Relaxed structures from a DFT study of interstitial C near the interface of nitrided SiO2 on the polar faces of 4H-SiC

They can include metastable forms and reference structures, such as a clean host or a free molecule. Learned potentials proposed many of the starting structures, and made any amorphous part.

A periodic cell (C84H3N13O62Si122, charge -1, net moment 1 μB), relaxed in r2SCAN:
284
Lattice="11.0972 0 0 -0.4268 11.089 0 -0.4669 -0.38 26.8402" pbc="T T T"
C 7.993 0.687 0.505
C 2.03 2.038 0.706
C 3.306 7.268 0.701
C 0.234 7.917 0.687
C 10.136 2.925 0.761
C 6.352 6.508 0.763
N 10.602 10.91 0.8
N 5 1.358 0.894
N 7.093 3.605 0.931
C 1.222 5.034 0.862
N 8.393 8.776 0.88
N 5.423 9.549 0.864
N 2.481 10.219 0.933
N 4.198 4.269 0.97
N 9.265 5.825 0.975
Si 9.785 1.076 1.212
Si 1.601 0.287 1.343
Si 6.674 1.898 1.322
Si 5.043 7.842 1.295
Si 2.015 8.527 1.339
Si 10.077 9.26 1.278
Si 7.122 9.999 1.251
Si 3.76 2.569 1.362
Si 0.76 3.308 1.424
Si 8.775 4.137 1.401
Si 5.848 4.764 1.438
Si 2.95 5.494 1.43
Si 8.064 7.07 1.406
Si 4.159 10.742 1.366
Si -0.148 6.225 1.473
C 9.771 1.038 3.046
C 1.605 0.348 3.233
C 6.714 1.867 3.195
C 5.005 7.766 3.206
C 2.013 8.473 3.233
C 10.154 9.204 3.192
C 7.144 10.029 3.183
C 3.713 2.578 3.256
C 0.736 3.31 3.291
C 8.812 4.081 3.254
C 5.853 4.825 3.307
C 2.883 5.546 3.296
C -0.119 6.248 3.324
C 7.987 7.052 3.277
C 4.175 10.729 3.255
Si 8.51 2.256 3.685
Si 8.866 10.469 3.819
Si 6.321 0.171 3.888
Si 3.305 0.852 3.886
Si 0.306 1.57 3.862
Si 5.432 3.084 3.899
Si 2.44 3.81 3.912
Si 10.509 4.508 3.935
Si 7.555 5.32 3.922
Si 4.581 6.057 3.909
Si 1.588 6.763 3.909
Si 9.704 7.514 3.901
Si 6.711 8.305 3.861
Si 3.728 9.005 3.867
Si 0.741 9.716 3.866
C 8.829 1.956 5.347
C 8.906 10.348 5.739
C 6.297 0.19 5.803
C 3.328 0.86 5.787
C 0.423 1.535 5.766
C 5.304 3.143 5.791
C 2.386 3.837 5.799
C 10.496 4.547 5.823
C 7.495 5.457 5.805
C 4.552 6.084 5.798
C 1.579 6.779 5.804
C 9.7 7.494 5.793
C 6.683 8.341 5.772
C 3.72 9.011 5.779
C 0.756 9.705 5.773
C 7.99 2.768 6.115
Si 9.85 0.942 6.325
Si 1.65 0.328 6.399
Si 3.654 2.611 6.412
Si 0.688 3.298 6.398
Si 5.818 4.853 6.417
Si 2.856 5.556 6.414
Si -0.131 6.277 6.415
Si 7.96 7.125 6.418
Si 4.996 7.8 6.415
Si 2.022 8.497 6.42
Si 10.159 9.185 6.41
Si 7.159 10.043 6.395
Si 4.166 10.732 6.416
Si 6.501 1.919 6.528
Si 8.761 4.301 6.512
C 9.675 1.115 8.228
C 1.588 0.357 8.289
C 3.7 2.606 8.305
C 0.714 3.335 8.291
C 5.831 4.836 8.318
C 2.865 5.564 8.302
C -0.138 6.316 8.303
C 7.974 7.077 8.327
C 4.988 7.788 8.317
C 2.006 8.509 8.328
C 10.125 9.256 8.315
C 7.125 10.014 8.302
C 4.131 10.731 8.326
C 6.632 1.871 8.401
C 8.814 4.165 8.37
Si 10.069 2.855 8.849
Si -0.126 -0.098 8.923
Si 7.967 0.649 8.919
Si 2.009 2.08 8.893
Si 1.149 5.095 8.894
Si 6.266 6.562 8.949
Si 8.408 8.795 8.945
Si 5.418 9.508 8.949
Si 4.949 1.367 8.989
Si 7.108 3.615 8.963
Si 4.127 4.33 8.953
Si 9.265 5.853 8.982
Si 3.284 7.281 8.959
Si 0.295 8.025 8.96
Si 2.426 10.231 8.963
C 10.066 2.845 10.715
C -0.124 -0.085 10.841
C 7.975 0.65 10.834
C 2.023 2.076 10.762
C 1.151 5.113 10.764
C 8.405 8.797 10.847
C 4.958 1.372 10.878
C 7.118 3.615 10.858
C 4.132 4.335 10.871
C 9.264 5.833 10.877
C 6.266 6.558 10.854
C 3.271 7.277 10.875
C 0.275 8.028 10.877
C 5.404 9.497 10.859
C 2.412 10.233 10.882
Si 0.71 3.341 11.16
Si 9.693 1.156 11.438
Si 8.851 4.081 11.445
Si 1.575 0.402 11.506
Si 6.68 1.884 11.45
Si 3.679 2.61 11.484
Si 5.849 4.836 11.494
Si 2.832 5.548 11.498
Si -0.127 6.291 11.509
Si 7.977 7.07 11.459
Si 4.977 7.764 11.502
Si 1.977 8.503 11.502
Si 10.109 9.293 11.482
Si 7.11 10.017 11.461
Si 4.123 10.731 11.484
C 0.717 3.34 12.889
C 9.712 1.183 13.344
C 6.67 1.894 13.326
C 7.983 7.075 13.327
C 3.67 2.624 13.396
C 8.888 4.063 13.373
C 5.89 4.845 13.414
C 2.812 5.514 13.445
C 4.957 7.735 13.432
C 1.958 8.495 13.393
C 10.103 9.324 13.4
C 7.099 10.023 13.355
C 4.123 10.72 13.377
C 1.578 0.427 13.509
C -0.137 6.265 13.467
Si 0.343 1.849 13.911
Si 8.393 2.371 13.936
Si 2.196 3.748 13.907
Si -0.389 4.394 13.916
Si 7.649 5.344 13.94
Si 3.674 8.993 13.949
Si 6.243 0.171 13.96
Si 3.32 0.898 14.026
Si 5.409 3.139 14.002
Si 9.666 7.596 13.971
Si 6.685 8.28 13.99
Si 8.794 10.566 13.954
Si 4.539 5.976 14.071
Si 1.557 6.744 14.1
Si 0.707 9.756 14.084
C 0.718 3.31 15.212
H 6.694 8.282 15.473
O 8.379 2.203 15.58
O 7.943 5.463 15.559
O 3.482 8.952 15.577
O 8.547 10.749 15.594
N 6.292 0.418 15.709
O 3.627 0.979 15.655
O 4.543 5.696 15.718
N 9.499 7.788 15.687
N 5.367 3.114 15.768
N 0.729 9.442 15.839
N 1.626 6.809 15.883
Si 7.915 0.764 16.203
Si 5.05 1.475 16.308
H 0.702 3.285 16.301
Si 2.126 8.451 16.311
Si 8.981 6.332 16.446
Si 5.004 4.506 16.743
O 10.351 5.458 16.724
Si -0.629 8.788 16.714
Si 0.605 6.271 17.194
O 6.121 5.171 17.729
O 0.023 7.699 17.746
O 7.914 0.874 17.784
O 3.905 3.946 17.843
O 8.221 6.782 17.772
O 2.586 8.436 17.84
O 9.744 9.701 17.839
O 4.903 1.53 17.928
Si 6.872 6.35 18.536
O 1.162 5.668 18.617
O 5.948 7.674 18.695
O 0.291 0.655 18.825
Si 3.995 2.606 18.766
O 2.515 2.002 18.989
Si 10.011 10.483 19.223
Si 7.621 0.394 19.287
O 6.037 10.338 19.336
Si 2.469 8.862 19.377
O 2.084 10.433 19.397
Si 1.724 0.748 19.584
O 9.012 -0.211 19.804
Si 5.538 8.835 19.75
O 7.434 5.812 19.946
Si 0.685 6.381 20.037
O 3.949 8.781 20.009
O 7.399 1.747 20.137
O 10.143 6.22 20.125
O 1.433 7.843 20.111
O 4.632 2.837 20.223
O -0.377 9.809 20.554
Si 8.806 5.525 20.761
O 8.928 3.895 20.868
O 6.232 8.43 21.145
O 1.403 0.869 21.181
Si 7.92 2.71 21.345
O 1.201 5.646 21.39
Si 5.131 2.62 21.743
Si 0.207 10.665 21.831
O 6.553 3.385 21.918
O 5.436 1.069 22.124
O 7.592 10.413 22.141
O 8.577 6.144 22.224
O 8.66 1.822 22.481
Si 6.605 9.196 22.504
O 10.52 0.022 22.774
O 3.986 3.113 22.753
O 1.266 9.892 22.782
Si 8.964 0.313 22.992
Si 1.299 5.778 22.998
O 5.304 9.808 23.233
O 2.351 6.919 23.439
Si 5.277 0.239 23.509
O 1.839 4.369 23.546
Si 7.739 6.608 23.505
O 7.334 8.159 23.458
O 6.416 5.691 23.672
O -0.097 6.125 23.718
O 3.714 0.227 23.829
Si 3.19 3.655 24.043
Si 2.043 10.351 24.142
O 8.604 -0.012 24.549
O 6.137 0.879 24.74
O 4.603 7.31 24.654
O 4.211 4.673 24.774
Si 5.306 5.856 24.829
O 8.654 6.546 24.812
Si 3.008 7.519 24.784
O 2.596 9.057 24.908
O 1.513 0.123 25.104
O 2.655 2.522 25.061
Si 10.141 6.041 25.093
O -0.043 2.147 25.179
O 8.281 2.35 25.309
O 9.987 4.454 25.418
Si 7.593 0.857 25.495
Si 1.428 1.64 25.677
Si 9.743 2.899 25.796
O 2.561 6.697 26.114
O -0.249 7.118 26.111
O 6.132 5.875 26.206
H 0.796 4.663 26.612

A periodic cell (C84H3N13O62Si122, charge -1, net moment 1 μB), relaxed in r2SCAN:
284
Lattice="11.0972 0 0 -0.4268 11.089 0 -0.4669 -0.38 26.8402" pbc="T T T"
C 7.984 0.726 0.511
C 2.026 2.082 0.711
C 3.295 7.309 0.697
C 0.226 7.984 0.669
C 10.136 2.963 0.751
C 6.348 6.544 0.757
N 4.991 1.397 0.89
N 7.089 3.638 0.912
C 1.217 5.082 0.857
N 9.273 5.915 0.897
N 8.38 8.833 0.869
N 5.407 9.589 0.865
N 2.453 10.274 0.935
N 10.563 10.989 0.854
N 4.193 4.306 0.97
Si 9.738 1.145 1.268
Si 6.672 1.925 1.311
Si 8.786 4.223 1.32
Si 5.033 7.876 1.289
Si 2.001 8.578 1.327
Si 10.058 9.32 1.28
Si 7.106 10.042 1.253
Si 1.577 0.346 1.363
Si 3.76 2.608 1.367
Si 0.757 3.354 1.421
Si 5.848 4.795 1.433
Si 2.946 5.533 1.429
Si -0.149 6.292 1.446
Si 8.063 7.125 1.382
Si 4.138 10.784 1.361
C 9.675 1.137 3.148
C 8.861 4.227 3.127
C 6.722 1.869 3.185
C 4.996 7.788 3.202
C 2 8.519 3.222
C 10.133 9.263 3.194
C 7.125 10.052 3.186
C 4.141 10.755 3.247
C 1.565 0.404 3.254
C 3.729 2.606 3.266
C 0.741 3.346 3.29
C 5.864 4.839 3.3
C 2.884 5.576 3.295
C -0.107 6.322 3.295
C 7.987 7.099 3.257
Si 8.451 2.493 3.672
Si 8.837 10.508 3.834
Si 6.281 0.172 3.874
Si 3.28 0.886 3.891
Si 0.25 1.626 3.892
Si 5.474 3.091 3.909
Si 2.454 3.834 3.911
Si 10.541 4.586 3.895
Si 7.572 5.357 3.89
Si 4.59 6.069 3.903
Si 1.596 6.809 3.899
Si 9.7 7.561 3.893
Si 6.704 8.323 3.854
Si 3.713 9.024 3.861
Si 0.723 9.758 3.867
C 8.576 2.887 5.336
C 8.859 10.37 5.746
C 6.195 0.077 5.782
C 3.276 0.872 5.793
C 0.262 1.591 5.798
C 5.449 3.076 5.811
C 2.438 3.828 5.799
C 10.62 4.667 5.786
C 7.54 5.455 5.783
C 4.582 6.054 5.793
C 1.614 6.814 5.793
C 9.707 7.526 5.787
C 6.678 8.312 5.765
C 3.695 8.987 5.774
C 0.733 9.735 5.774
C 8.269 1.81 6.177
Si 8.878 4.293 6.33
Si 1.572 0.37 6.404
Si 3.72 2.6 6.415
Si 0.704 3.341 6.395
Si 5.879 4.827 6.408
Si 2.877 5.56 6.407
Si -0.084 6.342 6.407
Si 7.972 7.117 6.41
Si 4.991 7.78 6.409
Si 2.011 8.514 6.42
Si 10.138 9.213 6.409
Si 7.114 10.003 6.395
Si 4.098 10.696 6.414
Si 9.746 0.915 6.504
Si 6.552 1.738 6.547
C 8.817 4.074 8.228
C 1.584 0.35 8.297
C 3.716 2.594 8.306
C 0.724 3.329 8.287
C 5.847 4.817 8.307
C 2.874 5.554 8.295
C -0.129 6.305 8.293
C 7.981 7.052 8.314
C 4.989 7.771 8.311
C 2.001 8.501 8.33
C 10.128 9.242 8.321
C 7.122 9.991 8.306
C 4.121 10.712 8.327
C 9.724 1.042 8.372
C 6.634 1.828 8.417
Si 10.083 2.819 8.848
Si 2.018 2.071 8.893
Si 7.12 3.577 8.921
Si 4.141 4.318 8.945
Si 1.158 5.083 8.887
Si 9.263 5.794 8.916
Si 6.272 6.542 8.937
Si 8.414 8.77 8.946
Si 5.414 9.489 8.949
Si 7.977 0.613 8.964
Si 4.949 1.346 8.998
Si 3.285 7.27 8.955
Si 0.291 8.007 8.963
Si 2.423 10.22 8.967
Si -0.522 10.948 8.989
C 10.073 2.828 10.714
C 2.03 2.056 10.763
C 7.132 3.587 10.832
C 1.16 5.092 10.757
C 9.265 5.789 10.831
C 6.271 6.537 10.842
C 8.412 8.773 10.849
C -0.101 -0.121 10.887
C 7.979 0.618 10.862
C 4.961 1.348 10.885
C 4.141 4.316 10.864
C 3.275 7.259 10.871
C 0.276 8.003 10.878
C 5.408 9.476 10.86
C 2.417 10.213 10.888
Si 0.718 3.323 11.158
Si 9.705 1.132 11.445
Si 8.856 4.053 11.437
Si 7.986 7.037 11.438
Si 1.589 0.381 11.527
Si 6.686 1.862 11.451
Si 3.686 2.591 11.484
Si 5.861 4.812 11.478
Si 2.839 5.529 11.492
Si -0.127 6.261 11.49
Si 4.982 7.741 11.497
Si 1.98 8.481 11.502
Si 10.117 9.263 11.5
Si 7.114 9.987 11.473
Si 4.128 10.709 11.49
C 0.724 3.317 12.887
C 6.676 1.875 13.326
C 7.994 7.046 13.311
C 9.72 1.162 13.351
C 3.677 2.604 13.397
C 8.893 4.041 13.364
C 5.898 4.822 13.401
C 2.818 5.493 13.438
C 4.963 7.712 13.425
C 1.963 8.473 13.393
C 10.107 9.298 13.412
C 7.105 9.996 13.364
C 4.13 10.697 13.383
C 1.589 0.407 13.523
C -0.136 6.24 13.454
Si 0.35 1.83 13.916
Si 8.4 2.35 13.935
Si 2.202 3.728 13.905
Si -0.384 4.372 13.91
Si 7.656 5.319 13.932
Si 3.68 8.969 13.949
Si 6.25 0.149 13.964
Si 3.329 0.879 14.033
Si 5.416 3.12 14
Si 9.671 7.569 13.97
Si 6.694 8.249 13.984
Si 8.8 10.543 13.961
Si 4.546 5.954 14.059
Si 1.559 6.719 14.093
Si 0.714 9.733 14.09
C 0.723 3.296 15.21
H 6.706 8.232 15.466
O 8.386 2.189 15.579
O 7.946 5.441 15.552
O 3.488 8.921 15.576
O 8.554 10.732 15.601
N 6.301 0.403 15.712
O 3.638 0.964 15.661
O 4.549 5.679 15.706
N 9.504 7.761 15.687
N 5.377 3.1 15.766
N 0.735 9.417 15.843
N 1.624 6.781 15.878
Si 7.923 0.751 16.205
Si 5.061 1.463 16.311
H 0.707 3.273 16.3
Si 2.131 8.421 16.309
Si 8.98 6.308 16.444
Si 5.007 4.493 16.738
O 10.349 5.432 16.729
Si -0.625 8.763 16.715
Si 0.605 6.245 17.194
O 6.114 5.166 17.729
O 0.025 7.674 17.745
O 7.922 0.869 17.785
O 3.903 3.933 17.832
O 8.217 6.766 17.765
O 2.591 8.403 17.838
O 9.752 9.678 17.842
O 4.913 1.523 17.93
Si 6.867 6.345 18.534
O 1.161 5.648 18.621
O 5.948 7.673 18.694
O 0.282 0.645 18.824
Si 3.993 2.596 18.759
O 2.514 1.986 18.97
Si 10.009 10.467 19.224
Si 7.621 0.386 19.286
O 6.03 10.338 19.33
Si 2.467 8.848 19.369
O 2.075 10.417 19.373
Si 1.722 0.735 19.57
Si 5.534 8.835 19.748
O 9.005 -0.235 19.8
O 7.428 5.811 19.945
Si 0.682 6.372 20.035
O 3.945 8.778 20.006
O 7.403 1.739 20.138
O 10.139 6.216 20.119
O 1.43 7.833 20.107
O 4.62 2.833 20.219
O -0.376 9.805 20.561
Si 8.802 5.523 20.757
O 8.924 3.895 20.863
O 6.229 8.44 21.144
O 1.414 0.862 21.169
Si 7.915 2.711 21.341
O 1.191 5.645 21.395
Si 5.123 2.628 21.739
Si 0.209 10.669 21.831
O 6.546 3.39 21.905
O 5.429 1.079 22.129
O 7.592 10.424 22.145
O 8.574 6.146 22.219
O 8.654 1.832 22.484
Si 6.603 9.206 22.503
O 3.981 3.131 22.747
O 10.521 0.038 22.767
O 1.264 9.905 22.794
Si 8.965 0.324 22.994
Si 1.291 5.79 23.001
O 5.305 9.819 23.235
O 2.345 6.934 23.435
Si 5.279 0.25 23.516
Si 7.735 6.615 23.498
O 7.334 8.167 23.452
O 1.833 4.384 23.557
O 6.408 5.703 23.664
O -0.102 6.147 23.721
O 3.717 0.236 23.843
Si 3.188 3.671 24.042
Si 2.041 10.366 24.153
O 8.611 0.003 24.554
O 4.596 7.327 24.648
O 6.145 0.891 24.741
O 4.208 4.689 24.771
Si 5.301 5.874 24.823
O 8.645 6.552 24.807
Si 3.001 7.532 24.78
O 2.589 9.069 24.919
O 1.515 0.139 25.117
O 2.664 2.534 25.061
Si 10.134 6.065 25.098
O -0.031 2.163 25.166
O 8.29 2.37 25.299
O 9.999 4.471 25.413
Si 7.602 0.878 25.496
Si 1.434 1.66 25.681
Si 9.756 2.912 25.782
O 2.556 6.712 26.112
O -0.26 7.172 26.094
O 6.125 5.899 26.2
H 0.802 4.697 26.607

A periodic cell (C84H3N13O62Si122, charge -1, net moment 1 μB), relaxed in r2SCAN:
284
Lattice="11.0972 0 0 -0.4268 11.089 0 -0.4669 -0.38 26.8402" pbc="T T T"
C 7.992 0.72 0.526
C 2.028 2.075 0.694
C 6.347 6.541 0.734
C 3.293 7.307 0.684
C 0.216 7.968 0.675
C 10.136 2.957 0.776
C 1.22 5.076 0.85
N 5.009 1.397 0.901
N 7.1 3.631 0.942
N 4.197 4.305 0.948
N 8.383 8.808 0.873
N 5.412 9.587 0.85
N 2.457 10.268 0.928
N 10.555 10.984 0.875
N 9.259 5.852 0.978
Si 7.11 10.027 1.246
Si 9.741 1.149 1.288
Si 6.686 1.924 1.332
Si 3.758 2.607 1.34
Si 5.034 7.875 1.272
Si 2.001 8.57 1.324
Si 10.054 9.307 1.288
Si 1.583 0.341 1.353
Si 0.769 3.349 1.414
Si 8.784 4.163 1.404
Si 5.848 4.803 1.408
Si 2.949 5.532 1.416
Si 8.056 7.099 1.391
Si 4.146 10.779 1.352
Si -0.151 6.271 1.455
C 1.585 0.395 3.24
C 9.697 1.145 3.181
C 6.718 1.882 3.219
C 3.708 2.608 3.225
C 4.999 7.797 3.182
C 2 8.516 3.218
C 10.133 9.258 3.2
C 7.135 10.049 3.172
C 4.149 10.755 3.236
C 0.752 3.349 3.279
C 8.843 4.12 3.261
C 5.862 4.863 3.264
C 2.887 5.579 3.28
C -0.111 6.309 3.301
C 7.988 7.078 3.263
Si 8.437 2.381 3.837
Si 5.415 3.13 3.847
Si 8.843 10.506 3.838
Si 6.283 0.159 3.869
Si 3.294 0.89 3.883
Si 0.304 1.619 3.881
Si 2.46 3.843 3.908
Si 10.559 4.582 3.907
Si 7.563 5.348 3.903
Si 4.587 6.088 3.89
Si 1.6 6.804 3.9
Si 9.697 7.557 3.899
Si 6.705 8.316 3.854
Si 3.717 9.028 3.858
Si 0.729 9.755 3.87
C 8.464 2.388 5.698
C 5.409 3.15 5.703
C 8.841 10.493 5.745
C 6.285 0.166 5.779
C 3.295 0.89 5.777
C 0.3 1.615 5.775
C 2.458 3.84 5.794
C 10.57 4.591 5.78
C 7.565 5.34 5.784
C 4.579 6.094 5.772
C 1.599 6.805 5.786
C 9.696 7.551 5.784
C 6.699 8.299 5.759
C 3.717 9.027 5.76
C 0.733 9.748 5.767
Si 6.731 1.944 6.252
Si 1.586 0.383 6.399
Si 9.677 1.124 6.394
Si 3.752 2.607 6.413
Si 0.742 3.344 6.406
Si 8.86 4.108 6.387
Si 5.848 4.858 6.401
Si 2.885 5.572 6.412
Si -0.113 6.321 6.405
Si 7.985 7.062 6.414
Si 4.996 7.808 6.414
Si 2.016 8.524 6.418
Si 10.123 9.271 6.412
Si 7.138 10.013 6.411
Si 4.141 10.751 6.417
C 6.818 2.335 7.974
C 1.582 0.368 8.28
C 9.653 1.099 8.283
C 3.768 2.585 8.302
C 0.736 3.333 8.285
C 8.914 4.162 8.258
C 5.821 4.935 8.288
C 2.885 5.555 8.291
C -0.103 6.33 8.28
C 7.998 7.032 8.306
C 4.982 7.812 8.307
C 1.999 8.496 8.314
C 10.128 9.262 8.308
C 7.149 9.914 8.292
C 4.081 10.678 8.3
Si -0.116 -0.099 8.942
Si 2.038 2.086 8.894
Si 10.081 2.837 8.879
Si 7.189 3.825 8.884
Si 1.17 5.093 8.891
Si 9.315 5.833 8.932
Si 6.262 6.605 8.944
Si 8.429 8.732 8.942
Si 4.165 4.325 8.957
Si 3.291 7.277 8.957
Si 0.303 8.024 8.954
Si 5.416 9.512 8.958
Si 2.403 10.203 8.958
Si 8.052 0.435 9.088
Si 4.853 1.233 9.094
C 6.614 1.472 9.102
C 10.076 2.819 10.73
C -0.085 -0.111 10.849
C 2.022 2.069 10.758
C 7.154 3.669 10.779
C 1.166 5.096 10.755
C 9.29 5.798 10.833
C 6.273 6.56 10.841
C 8.427 8.742 10.841
C 4.149 4.315 10.869
C 3.282 7.263 10.867
C 0.284 8.005 10.866
C 5.418 9.494 10.869
C 2.412 10.197 10.876
C 8.101 0.515 10.96
C 4.844 1.316 10.962
Si 6.694 1.838 11.125
Si 0.716 3.327 11.167
Si 8.858 4.063 11.434
Si 7.997 7.028 11.444
Si 1.599 0.383 11.511
Si 9.746 1.117 11.493
Si 3.664 2.597 11.521
Si 5.873 4.824 11.476
Si 2.849 5.531 11.493
Si -0.117 6.269 11.493
Si 4.988 7.756 11.502
Si 1.981 8.479 11.501
Si 10.123 9.269 11.483
Si 7.142 9.949 11.518
Si 4.108 10.696 11.524
C 0.733 3.321 12.895
C 6.683 1.874 13.225
C 7.998 7.042 13.313
C 9.748 1.165 13.377
C 3.67 2.618 13.419
C 8.898 4.042 13.353
C 5.904 4.824 13.392
C 2.822 5.498 13.435
C 4.967 7.71 13.428
C 1.969 8.473 13.392
C 10.115 9.302 13.399
C 7.109 9.972 13.396
C 4.129 10.685 13.402
C 1.596 0.41 13.514
C -0.129 6.244 13.452
Si 6.263 0.175 13.922
Si 0.36 1.836 13.931
Si 8.376 2.342 13.89
Si 2.206 3.737 13.919
Si -0.386 4.371 13.908
Si 7.66 5.313 13.925
Si 3.335 0.881 14.034
Si 5.446 3.1 13.96
Si 9.675 7.572 13.961
Si 6.695 8.236 14.006
Si 3.689 8.965 13.96
Si 8.807 10.545 13.967
Si 4.553 5.949 14.053
Si 1.564 6.721 14.089
Si 0.72 9.737 14.082
C 0.73 3.31 15.218
O 8.377 2.197 15.546
O 7.948 5.437 15.548
H 6.699 8.18 15.488
O 3.493 8.905 15.586
O 8.565 10.738 15.608
N 6.306 0.412 15.684
O 3.638 0.965 15.665
N 5.392 3.099 15.745
O 4.553 5.679 15.7
N 9.507 7.764 15.679
N 0.738 9.418 15.838
N 1.622 6.779 15.877
Si 7.923 0.765 16.182
Si 5.072 1.466 16.29
H 0.711 3.291 16.308
Si 2.129 8.417 16.308
Si 8.977 6.311 16.436
Si 5.018 4.485 16.717
O 10.343 5.435 16.733
Si -0.623 8.765 16.707
Si 0.601 6.246 17.186
O 6.116 5.164 17.721
O 0.025 7.676 17.742
O 7.918 0.886 17.768
O 3.914 3.928 17.82
O 8.213 6.774 17.758
O 2.586 8.399 17.841
O 9.754 9.678 17.839
O 4.926 1.52 17.916
Si 6.863 6.348 18.519
O 1.159 5.651 18.617
Si 4.002 2.59 18.738
O 5.942 7.674 18.691
O 0.277 0.653 18.821
O 2.519 1.984 18.955
Si 10.003 10.475 19.214
Si 7.617 0.395 19.262
O 6.027 10.344 19.318
Si 2.464 8.851 19.367
O 2.066 10.418 19.373
Si 1.721 0.741 19.556
Si 5.531 8.842 19.736
O 8.998 -0.228 19.789
O 7.423 5.82 19.938
Si 0.677 6.379 20.023
O 3.943 8.787 20.007
O 7.399 1.739 20.134
O 10.135 6.224 20.113
O 1.428 7.838 20.112
O 4.616 2.818 20.211
O -0.387 9.815 20.558
Si 8.797 5.528 20.742
O 8.92 3.899 20.853
O 6.228 8.454 21.137
O 1.414 0.873 21.159
Si 7.911 2.716 21.33
O 1.181 5.646 21.386
Si 5.122 2.626 21.727
Si 0.206 10.683 21.818
O 6.542 3.393 21.897
O 5.432 1.083 22.14
O 7.597 10.434 22.149
O 8.575 6.142 22.213
O 8.648 1.846 22.486
Si 6.606 9.215 22.494
O 3.98 3.132 22.741
O 10.526 0.058 22.767
O 1.262 9.915 22.782
Si 8.969 0.338 22.99
Si 1.287 5.791 22.987
O 5.312 9.821 23.242
O 2.339 6.935 23.426
O 7.341 8.174 23.443
Si 5.281 0.25 23.52
O 1.83 4.387 23.549
Si 7.731 6.62 23.482
O 6.396 5.716 23.644
O -0.103 6.143 23.721
O 3.719 0.235 23.855
Si 3.186 3.674 24.029
Si 2.034 10.369 24.141
O 8.62 0.02 24.556
O 4.585 7.333 24.654
O 6.141 0.885 24.758
O 4.204 4.694 24.765
Si 5.296 5.881 24.807
O 8.634 6.545 24.8
Si 2.989 7.536 24.771
O 2.57 9.07 24.914
O 1.502 0.144 25.103
O 2.653 2.541 25.053
Si 10.125 6.066 25.087
O -0.05 2.173 25.18
O 8.275 2.379 25.325
O 9.985 4.48 25.439
Si 7.602 0.879 25.5
Si 1.423 1.664 25.665
Si 9.74 2.922 25.802
O 2.537 6.715 26.103
O -0.284 7.164 26.102
O 6.135 5.904 26.179
H 0.798 4.7 26.6
